Computed values

formula	symmetry	functional	result
K7CaY2B15O30	R32	DFT (r2SCAN)	shortest B–O distance 1.33 Å; shortest Y–O distance 2.21 Å; shortest Ca–O distance 2.36 Å; shortest K–O distance 2.72 Å
cubic KLi4Ag3F12	Im-3	DFT (r2SCAN)	shortest Li–F distance 2.02 Å; shortest Ag–F distance 2.04 Å; shortest K–F distance 2.75 Å